PBEsol+D3(BJ) predicts that a (100) film of Mg2Zn2Al (about 13 Å thick (on the ordered crystal's own axes)) has a work function of 3.83 eV.
DD-r²SCANH predicts that a Mo atom occupying a La lattice site (Mo_La) in delafossite LaCuO2 (space group No. 166) (1 out of 13) (remark: doubtful) has a calculated width of the largest electronic gap close to E_F of 3.049 eV.
r2SCAN predicts that Hf substituting for Ta in Ta2Nb2MoP5 (space group P-6m2) (1 in 6) has a cell parameter a of 3.316 Å, a c lattice constant of 16.51 Å, a mean dopant–neighbour distance over the 6 closest atoms of 2.583 Å and a change in average atomic volume of 0.869 %.
LDA predicts that HgZnTe2 (space group P1) has a calculated ε(lowest unoccupied) − ε(highest occupied) of 0.109 eV.
r2SCAN gives Zr4Zn3Al(110) surface (space group No. 123) (8.6 Å slab) a work function of 3.84 eV.
PET-MAD-S 1.6 (machine-learned potential) gives Cu8In(100) surface (space group No. 139) (7.8 Å slab) a surface energy of 1.63 J m-2.
DD-r²SCANH predicts that a neutral N monovacancy (V_N) (next to 3 Al) in YGaAl2N4 (space group No. 6) (calculated in a cell of 32 atoms) has a calculated ε(lowest unoccupied) − ε(highest occupied) of 1.719 eV, a total spin moment per cell of 1 Bohr magnetons and a largest atomic spin magnetic moment of 0.071 Bohr magnetons.
HSE06 predicts that a N atom occupying a C lattice site (N_C) in Ti4NbC4 (space group No. 87) (1 out of 16) has a N(E) within ~0.4 eV of E_F of 0.288 states/eV per atom.
PBEsol gives Sn6SiO8 (space group No. 216) an E_f of -1.61 eV per atom.
MGGAC gives the (10-10) surface of MgCd2Zn3S6 (space group P31m) (11.7 Å film) a conduction band minimum below the vacuum level of 3.47 eV.
HSE06 predicts that a slab cut parallel to the (10-10) plane of Nb2CoAl3 (roughly 13 angstroms thick, using the ordered phase's crystallographic axes, outermost aluminum atoms replaced by ruthenium) has a N(E) within ~0.2 eV of E_F of 0.635 states/eV per atom.
HSE06 predicts that SrAg2Te2 (space group No. 164) has an electron effective mass m* of 0.14 m0.
r2SCAN predicts that a freestanding sheet of Hf3ZrSe6Te2 (space group No. 8) (1-layer slab) has an ionization energy of 5.25 eV.
PBEsol gives a neutral Hf monovacancy (V_Hf) (site 2 of 3) in Hf3ZrS4Se4 (space group No. 10) (24-atom simulation cell, with respect to the elemental phases) (remark: doubtful: it includes the strain energy of another functional's geometry) an E_form of 6.66 eV.
r²SCAN+D3(BJ)-ATM predicts that a Br atom occupying a Se lattice site (Br_Se) (site 2 of 4) in HfSnS2Se2 (space group No. 156) (1 out of 16) (remark: doubtful) has a calculated width of the largest electronic gap close to E_F of 0.657 eV.
HSEsol gives SrNiRuGe2 (space group No. 22) a calculated energy band gap of 0.00 eV.